Q: What does r2SCAN shifted to the HSE06 gap give for Na4Ce3NdS8 (R-3m, rhombohedral) (remark: 4f levels left out)?
A: The lowest photon energy with direct absorption coefficient α_dir ≥ 1 μm⁻¹ is 2.98 eV, the calculated energy difference ΔE (absorption onset minus band gap) is 0.09 eV, the lowest photon energy with direct absorption coefficient α_dir ≥ 10 μm⁻¹ is 5.35 eV, the optical absorption coefficient for vertical transitions at a wavelength of 589 nm is 0.00 per μm and the theoretical maximum power conversion efficiency of a 0.5 μm thick solar cell from direct absorption is 4.4 %.

Q: What does r2SCAN give for PdCu6Ga (P-6m2, hexagonal)?
A: The ε1 at 633 nm is -16 and the ε2 at 633 nm is 19.

Task: estimate the r2SCAN result for ZrAu4 (Pnma) (remark: metallic, and in good metals electrons carry most of the heat).
Answer: B/G ratio 3.63, longitudinal elastic wave velocity (vl) 3.64 km/s, transverse wave speed cT 1.63 km/s, average acoustic velocity 1.84 km/s, Debye temperature 209 K and κph,min 0.56 W m⁻¹ K⁻¹

Task: estimate the HSE06 result for Pb2TeO6 (P-31c, trigonal).
Answer: calculated band-gap energy 2.20 eV

Task: estimate the r2SCAN result for CaCuScS3 (Pnma, orthorhombic).
Answer: E above hull 0.0 meV per atom, cohesive energy Ec 4.96 eV/atom and density ρ 3.57 g/cc

Q: What does r2SCAN give for Sr6N3Br2Cl (P-3m1, trigonal)?
A: The NN Sr–N separation is 2.63 Å, the NN Sr–Cl separation is 3.13 Å and the NN Sr–Br separation is 3.25 Å.

Task: estimate the r2SCAN result for PtAlTaO6 (P42nm, tetragonal).
Answer: average net Bader charge per Pt atom 1.70 e, average net Bader charge per Al atom 2.60 e, average net Bader charge per Ta atom 3.06 e and average net Bader charge per O atom -1.23 e

Task: estimate the r2SCAN+rVV10 result for Rb2PbCl6 (Fm-3m, cubic).
Answer: average net Bader charge per Rb atom 0.89 e, average net Bader charge per Pb atom 1.75 e and average net Bader charge per Cl atom -0.59 e